With GGA-PBE, we obtain for AgIn2 in R3m a density of states N(E) averaged over approximately E_F ± 0.2 eV of 0.396 states/eV per atom.

Calculations on InGaPSb in R3m (+3% [11-20] uniaxial strain, lateral dimensions fixed) with GGA-PBEsol yield a density of states N(E) averaged over approximately E_F ± 0.2 eV of 0.143 states/eV per atom, an E(ε) − E(0) of 5.421 meV per atom and a longitudinal stress in uniaxial tension (+) or compression (−) of 2.227 GPa.

Calculations on PtIrSi in F-43m with LAK yield a density of states N(E) averaged over approximately E_F ± 0.2 eV of 0.289 states/eV per atom and a ⟨v_F⟩ of 10.79 10⁵ m/s.

With rSCAN, we obtain for YTaCu2Si4 in P4mm a density of states N(E) averaged over approximately E_F ± 0.2 eV of 0.271 states/eV per atom.

With PBE+D3(BJ), we obtain for Li3SbAs2Cl2 in Fmm2 (under an applied pressure of 3 GPa) (remark: doubtful) a density of states N(E) averaged over approximately E_F ± 0.2 eV of 0.147 states/eV per atom.

With GGA-PBEsol, we obtain for RuWO5 in I4mm (under an applied pressure of 6 GPa) a density of states N(E) averaged over approximately E_F ± 0.2 eV of 0.587 states/eV per atom, a degree of spin polarisation around E_F of -11.07 % and a maximum spin magnetic moment on a single atom of 0.288 μ_B.

Calculations on TiPb2TaO6 in Fm-3m with GGA-PBEsol yield a density of states N(E) averaged over approximately E_F ± 0.2 eV of 0.295 states/eV per atom.

Calculations on GeSi2C2 in R3m with rev-vdW-DF2 yield a density of states N(E) averaged over approximately E_F ± 0.2 eV of 0.227 states/eV per atom.

With GGA-PBE, we obtain for PbVO2Se in P4/mmm a density of states N(E) averaged over approximately E_F ± 0.2 eV of 0.364 states/eV per atom, a degree of spin polarisation around E_F of 89.43 % and a maximum spin magnetic moment on a single atom of 0.962 μ_B.

Calculations on a freestanding sheet of NbSTe with GGA-PBEsol yield a density of states N(E) averaged over approximately E_F ± 0.2 eV of 1.147 states/eV per atom and an average in-plane Young's modulus of the sheet of 82.47 N/m.

Calculations on LaPtIn in P-62m with r2SCAN meta-GGA yield a density of states N(E) averaged over approximately E_F ± 0.2 eV of 0.674 states/eV per atom.

Calculations on HfMoN2 in P-3m1 (+1% (11-20) biaxial strain) with GGA-PBE yield a density of states N(E) averaged over approximately E_F ± 0.2 eV of 0.282 states/eV per atom, an E(ε) − E(0) of 4.253 meV per atom and an average in-plane stress (tensile positive) of 6.209 GPa.